First-principles data

transition-state theory on rev-vdW-DF2 on r2SCAN+rVV10 geometries run on amorphous SiCN:H dielectric whose H atomic fraction is 39% (represented by Si36N22C28H54), one H2O molecule (remark: not checked against measurements; the glass is a bond-switching model; for the intact gas, which may also react with the glass; uncertain by an order of magnitude or more; a real film may be far more permeable) finished: median log10 gas permeability over 5 cells (mol·m⁻¹·s⁻¹·Pa⁻¹, dilute limit, 200 °C) = -16.8, median log10 gas permeability over 5 cells (mol·m⁻¹·s⁻¹·Pa⁻¹, dilute limit, 400 °C) = -16.2
transition-state theory on PBE0-D3(BJ) on r2SCAN+rVV10 geometries run on phosphosilicate glass with one P to eight Si (modelled as Si32P4O74), one triplet O2 molecule (remark: not checked against measurements; the glass is a bond-switching model; the search can miss sites where the gas takes an electron or reacts; uncertain by an order of magnitude or more; a real film may be far more permeable) finished: median log10 gas permeability over 5 cells (mol·m⁻¹·s⁻¹·Pa⁻¹, dilute limit, 25 °C) = -29.4, median log10 gas permeability over 5 cells (mol·m⁻¹·s⁻¹·Pa⁻¹, dilute limit, 200 °C) = -24.2, median log10 gas permeability over 5 cells (mol·m⁻¹·s⁻¹·Pa⁻¹, dilute limit, 400 °C) = -21.6, median log10 gas permeability over 5 cells (mol·m⁻¹·s⁻¹·Pa⁻¹, dilute limit, 900 °C) = -18.7
transition-state theory on PBE0-D3(BJ) on r2SCAN+rVV10 geometries run on Si27C18O45H54 model of porous organosilicate glass (SiCOH) with two methyls for every three silicon atoms, one HF molecule (remark: not checked against measurements; the glass is a bond-switching model; uncertain by an order of magnitude or more; a real film may be far more permeable; in some cells the top is approximate, as no saddle converged, or a lower path may be missing, or one of the path's saddles is unconfirmed, so the barrier may be too low) finished: median log10 gas permeability over 5 cells (mol·m⁻¹·s⁻¹·Pa⁻¹, dilute limit, 200 °C) = -11.9, median log10 gas permeability over 5 cells (mol·m⁻¹·s⁻¹·Pa⁻¹, dilute limit, 400 °C) = -12.3
transition-state theory on r2SCAN+rVV10 run on glassy Si4O5N2, one NO molecule, at one cell's bottleneck, in a ring of 7 Si, 4 N and 3 O atoms, centred 1.99 Å from the nearest atom of the undisturbed glass, closest contact N to N 2.38 Å (remark: not checked against measurements; a learned potential made the glass; the search can miss sites where the gas takes an electron or reacts; uncertain by an order of magnitude or more; a real film may be far more permeable) finished: cell-specific log10 permeability (mol/(m s Pa), dilute gas, T = 25 °C) = -32.1, cell-specific log10 permeability (mol/(m s Pa), dilute gas, T = 200 °C) = -26.0, cell-specific log10 permeability (mol/(m s Pa), dilute gas, T = 400 °C) = -22.9, cell-specific log10 permeability (mol/(m s Pa), dilute gas, T = 900 °C) = -19.6
transition-state theory on r2SCAN+rVV10 run on densified form of amorphous SiO2, one Ar atom, at one cell's bottleneck, in a ring of 10 Si and 10 O atoms, centred 1.99 Å from the nearest atom of the undisturbed glass, closest contact Ar to O 2.53 Å (remark: not checked against measurements; the glass is a bond-switching model; uncertain by an order of magnitude or more; a real film may be far more permeable) finished: cell-specific log10 permeability (mol/(m s Pa), dilute gas, T = 25 °C) = -53.9, cell-specific log10 permeability (mol/(m s Pa), dilute gas, T = 200 °C) = -39.3, cell-specific log10 permeability (mol/(m s Pa), dilute gas, T = 400 °C) = -31.8, cell-specific log10 permeability (mol/(m s Pa), dilute gas, T = 900 °C) = -24.3
transition-state theory on r2SCAN on r2SCAN+rVV10 geometries run on a-SiN:H with 20 at.% H (Si44N62H26 model), one triplet O2 molecule (remark: not checked against measurements; the glass is a bond-switching model; the search can miss sites where the gas takes an electron or reacts; for the intact gas, which may also react with the glass; may be too low, as a cell with no path isn't counted; uncertain by an order of magnitude or more; a real film may be far more permeable; in some cells the gas is partly an ion, which semilocal DFT favours, or some of the gas's spin passes to the glass) finished: median log10 gas permeability over 4 cells (mol·m⁻¹·s⁻¹·Pa⁻¹, dilute limit, 25 °C) = -52.9, median log10 gas permeability over 4 cells (mol·m⁻¹·s⁻¹·Pa⁻¹, dilute limit, 200 °C) = -39.1, median log10 gas permeability over 4 cells (mol·m⁻¹·s⁻¹·Pa⁻¹, dilute limit, 400 °C) = -32.1
transition-state theory on r2SCAN+rVV10 run on boron-doped amorphous silica (4 B per 15 Si, Si30B8O72 supercell), one Ar atom, at one cell's bottleneck, in a ring of 7 Si, 3 B and 10 O atoms, centred 2.34 Å from the nearest atom of the undisturbed glass, closest contact Ar to B 2.71 Å (remark: not checked against measurements; the glass is a bond-switching model; uncertain by an order of magnitude or more; a real film may be far more permeable) finished: cell-specific log10 permeability (mol/(m s Pa), dilute gas, T = 200 °C) = -18.3, cell-specific log10 permeability (mol/(m s Pa), dilute gas, T = 400 °C) = -16.8, cell-specific log10 permeability (mol/(m s Pa), dilute gas, T = 900 °C) = -15.3
transition-state theory on r2SCAN+rVV10 run on low-k organosilicate glass (SiCOH) with a 1:3 CH3:Si ratio (Si30C10O55H30 supercell), one CO molecule, at one cell's bottleneck, centred 0.71 Å from the nearest atom of the undisturbed glass, closest contact C to H 2.41 Å (remark: not checked against measurements; the glass is a bond-switching model; the gas only turns or shifts at the saddle; a lower path may be missing; uncertain by an order of magnitude or more; a real film may be far more permeable) finished: cell-specific log10 permeability (mol/(m s Pa), dilute gas, T = 25 °C) = -22.8, cell-specific log10 permeability (mol/(m s Pa), dilute gas, T = 200 °C) = -19.7, cell-specific log10 permeability (mol/(m s Pa), dilute gas, T = 400 °C) = -18.1
transition-state theory on r2SCAN+rVV10 run on low-k organosilicate glass (SiCOH) with a 1:1 CH3:Si ratio (Si22C22O33H66 supercell), one HF molecule (remark: not checked against measurements; the glass is a bond-switching model; may hold only below about 10^3 Pa; uncertain by an order of magnitude or more; a real film may be far more permeable; in some cells a lower path may be missing, or one of the path's saddles is unconfirmed, so the barrier may be too low, or the top is approximate, as no saddle converged) finished: median log10 gas permeability over 5 cells (mol·m⁻¹·s⁻¹·Pa⁻¹, dilute limit, 25 °C) = -12.6
transition-state theory on r2SCAN+rVV10 run on organosilicate glass (SiCOH) with 25% of its bridges as Si-CH2-Si (Si32C16O48H32 model), one NH3 molecule, at one cell's bottleneck, in a ring of 9 Si, 3 C and 6 O atoms, centred 2.07 Å from the nearest atom of the undisturbed glass, closest contact H to O 1.94 Å (remark: not checked against measurements; the glass is a bond-switching model; may hold only below about 10^4 Pa; uncertain by an order of magnitude or more; a real film may be far more permeable) finished: cell-specific log10 permeability (mol/(m s Pa), dilute gas, T = 25 °C) = -20.9
transition-state theory on r2SCAN+rVV10 run on hydrogenated amorphous silicon carbide (SiC:H) with 42% H (modelled as Si40C44H60), one Ar atom, at one cell's bottleneck, centred 1.6 Å from the nearest atom of the undisturbed glass, closest contact Ar to H 2.02 Å (remark: not checked against measurements; the glass is a bond-switching model; uncertain by an order of magnitude or more; a real film may be far more permeable) finished: cell-specific log10 permeability (mol/(m s Pa), dilute gas, T = 25 °C) = -37.6, cell-specific log10 permeability (mol/(m s Pa), dilute gas, T = 200 °C) = -28.9, cell-specific log10 permeability (mol/(m s Pa), dilute gas, T = 400 °C) = -24.5
transition-state theory on PBE0-D3(BJ) on r2SCAN+rVV10 geometries run on glassy TiO2, one Ar atom (remark: not checked against measurements; a learned potential made the glass; uncertain by an order of magnitude or more; a real film may be far more permeable; in some cells the gas only turns or shifts at the saddle, or the barrier is only a lower bound for its path, or a lower path may be missing, or what the saddle joins is unconfirmed, or the top is approximate, as no saddle converged) finished: median log10 gas permeability over 5 cells (mol·m⁻¹·s⁻¹·Pa⁻¹, dilute limit, 25 °C) = -83.4, median log10 gas permeability over 5 cells (mol·m⁻¹·s⁻¹·Pa⁻¹, dilute limit, 200 °C) = -57.8, median log10 gas permeability over 5 cells (mol·m⁻¹·s⁻¹·Pa⁻¹, dilute limit, 400 °C) = -44.8
transition-state theory on r2SCAN+rVV10 run on SiBCN (amorphous, 8 at% H, model formula Si28B24N54C8H10), one HF molecule, at one cell's bottleneck, centred 2.46 Å from the nearest atom of the undisturbed glass, closest contact H to C 1.97 Å (remark: not checked against measurements; the glass is a bond-switching model; for the intact gas, which may also react with the glass; the gas reacts beyond the saddle; uncertain by an order of magnitude or more; a real film may be far more permeable) finished: cell-specific log10 permeability (mol/(m s Pa), dilute gas, T = 200 °C) = -13.8, cell-specific log10 permeability (mol/(m s Pa), dilute gas, T = 400 °C) = -14.1
transition-state theory on r2SCAN+rVV10 run on hydrogenated amorphous carbon (a-C:H) with 36% H (modelled as C96H54), one NO molecule, at one cell's bottleneck, centred 1.56 Å from the nearest atom of the undisturbed glass, closest contact N to H 1.91 Å (remark: not checked against measurements; the glass is a bond-switching model; the search can miss sites where the gas takes an electron or reacts; may hold only below about 10^5 Pa; the gas reacts beyond the saddle; uncertain by an order of magnitude or more; a real film may be far more permeable) finished: cell-specific log10 permeability (mol/(m s Pa), dilute gas, T = 25 °C) = -36.9
transition-state theory on r2SCAN+rVV10 run on SiOCN (amorphous, 11 at% H, model formula Si40O40N18C10H14), one Xe atom, at one cell's bottleneck, in a ring of 7 Si, 2 N and 5 O atoms, centred 1.79 Å from the nearest atom of the undisturbed glass, closest contact Xe to O 2.66 Å (remark: not checked against measurements; the glass is a bond-switching model; may hold only below about 10^4 Pa; uncertain by an order of magnitude or more; a real film may be far more permeable) finished: cell-specific log10 permeability (mol/(m s Pa), dilute gas, T = 25 °C) = -94.6
transition-state theory on r2SCAN+rVV10 run on B- and P-doped silica glass with B:P:Si = 3:2:14 (simulated as Si28B6P4O75), one CO2 molecule, at one cell's bottleneck, in a ring of 5 Si, 1 B, 1 P and 7 O atoms, centred 2.19 Å from the nearest atom of the undisturbed glass, closest contact O to B 2.41 Å (remark: not checked against measurements; the glass is a bond-switching model; may hold only below about 10^4 Pa; uncertain by an order of magnitude or more; a real film may be far more permeable) finished: cell-specific log10 permeability (mol/(m s Pa), dilute gas, T = 25 °C) = -24.0